Crystal; Space group; System; Functional; Remark; Result
Hf2WTiO8; Cmm2; (100) surface, 10.0 Å film; DFT-PBEsol; -; "mean density of states in a window of roughly ±0.2 eV centred on EF 0.252 states/eV per atom; electron spin polarization in an energy window around EF 71.46 %; largest atomic spin magnetic moment 0.774 Bohr magnetons"
In2AuPd8; C2/m; (0 0 1) surface plane, 12.1-Å-thick slab; hybrid DFT (HSE06); -; WF 4.4 eV
Cu4AuSc5; P4/mmm; (1 0 1) surface plane, 12.7-Å-thick slab; optB88-vdW; -; WF 3.8 eV
Au2Sr2Ge3; P2_1/m; point defect Au_i^0, pure-element reservoirs, 28-atom supercell; optB88-vdW; doubtful: it includes the strain energy of another functional's geometry; defect formation energy 1.2 eV
Sn4GeSSe9; P1; -; HSE06+D3(BJ); -; "calculated widest DOS gap near the Fermi level EF 0.623 eV; calculated E_gap (HOMO-LUMO) 0.623 eV"
CoFe5Ti7; Cm; -; SevenNet-0 (machine-learned potential); -; ΔHf -0.3 eV/atom
TlSe-type InTlTe2; -; (1 0 1) surface plane, 5.4-Å-thick slab; DFT-PBEsol; -; calculated min. direct gap 0.875 eV
PdNbSi; Pnma; point defect Ni_Pd, on 1 of 8 sublattice sites; DFT-PBEsol; -; mean density of states in a window of roughly ±0.4 eV centred on EF 0.573 states/eV per atom
Al2Ru3Ti; Cmmm; (0 1 0) surface plane, 6.3-Å-thick slab; r²SCAN+rVV10; -; WF 4.8 eV
AuK4Cl3; Pm-3m; point defect Te_Cl, on 1 of 12 sublattice sites; r²SCAN+D4; -; "calculated widest DOS gap near the Fermi level EF 3.211 eV; calculated E_gap (HOMO-LUMO) 0.000 eV"
Hf3Zr3MnSn2; P31m; neutral Mn-on-Zr antisite, 27-atom cell, from the pure elements; DFT-PBEsol; -; defect formation energy 1.5 eV
U2N2Te; I4/mmm; (1 0 1) surface plane, 11.0-Å-thick slab; SevenNet-l3i5 (machine-learned potential); -; surface energy 1.0 J m-2
AgLa2Sr; P4mm; point defect Ba_Sr, on 1 of 8 sublattice sites; BEEF-vdW; -; mean density of states in a window of roughly ±0.4 eV centred on EF 1.305 states/eV per atom
BiInAg; F-43m; (1 1 0) surface plane, 9.6-Å-thick slab; DFT (r2SCAN); doubtful; mean density of states in a window of roughly ±0.2 eV centred on EF 0.539 states/eV per atom
ScPdZn4; F-43m; neutral Zn vacancy, 24-atom cell; SG4; doubtful; mean density of states in a window of roughly ±0.4 eV centred on EF 0.591 states/eV per atom
CdHg3Se4; I-42m; Bi substituting for Se, 1 in 16; DFT-PBEsol; doubtful: the moment doesn't fit the electron count, so bands are partly filled on this k-mesh; calculated E_gap (HOMO-LUMO) 0.000 eV
SnTiScN; P-3m1; point defect Sn_Ti^0, pure-element reservoirs, 32-atom supercell; BEEF-vdW; doubtful: it includes the strain energy of another functional's geometry; defect formation energy 4.8 eV
Ga8RuZr2; P4/mmm; -; DFT-PBEsol; -; mean density of states in a window of roughly ±0.4 eV centred on EF 0.372 states/eV per atom
Hf3WPd4Si4; Pm; -; optB86b-vdW; -; mean density of states in a window of roughly ±0.4 eV centred on EF 0.466 states/eV per atom
Al7AgCa2; P4mm; -; hybrid DFT (HSE06); -; mean density of states in a window of roughly ±0.4 eV centred on EF 0.201 states/eV per atom
Sn2BaTe3; Pmc2_1; -; hybrid DFT (HSE06); -; calculated bandgap energy 0.9 eV
Sn6Fe6Ti; P6/mmm; point defect v_Sn^0 (site 1 of 3), pure-element reservoirs, 39-atom supercell; r²SCAN+rVV10; "not the ground state; doubtful: it includes the strain energy of another functional's geometry"; defect formation energy 2.3 eV
W5Si3; C2/c; -; HISS; -; mean density of states in a window of roughly ±0.4 eV centred on EF 0.446 states/eV per atom
Pt2Te3; R-3c; Pb substituting for Pt, 1 in 12; SOGGA11; -; mean density of states in a window of roughly ±0.4 eV centred on EF 0.512 states/eV per atom